DFT results

| formula | symmetry | method | volume [Å³/atom] |
|---|---|---|---|
| CoRu3Cu4 | P4mm | DFT-PBEsol | 12 |